Simulation summary

| Crystal | System | Theory | Remark | Result |
|---|---|---|---|---|
| conversion of Al(CH3CH(CH2)CH3)2* and RuCl4* into Al(CH3CH(CH2)CH3)2Cl* and RuCl3* on aluminum/ruthenium-terminated RuAl(110) | - | optB88-vdW//rev-vdW-DF2 | this method puts whole depositions too far uphill | reaction energy E_rxn, non-interacting separate adsorbates 0.18 eV |
| atomic N on PF3-precovered Rh(111) (3.0 PF3/nm²) | 1.01 nm² of surface per periodic cell | rev-vdW-DF2 | - | adsorbate net charge from Bader charge analysis -0.67 e; work-function difference between the surface with and without the adsorbate 0.02 eV; highest harmonic vibrational frequency of the adsorbate 524 cm⁻¹ |